DFT results

am-InGaZnO4, Zn atom (bonded to 4 O; 2.86 Å from the defect) at interstitial H (charge -1; as a hydroxyl; nearest metals In at 2.5 Å, In at 2.5 Å, In at 2.6 Å, Zn at 2.9 Å and Ga at 3.1 Å)
functional: LAK on r²SCAN geometries
remark: such values missed their lab check; a learned potential made the glass; metals trap two of the electrons, and in HSE06 such forms are almost never as stable as charge +1; includes a lasting rearrangement of the glass
⁶⁷Zn NQCC (C_Q): 26.0 MHz